Computed values

Crystal & Space group & System & Theory & Result \\
\hline
MoSiC$_{2}$ & Ima2, #46 & - & PET-OMAD-S (machine-learned potential) & ΔH$_{f}$ 0.32 eV per atom \\
WMoO6 & P21 & -2% biaxial strain in the (001) plane & DFT (r2SCAN) & maximum distance from W to its first-shell neighbors 2.145 angstrom \\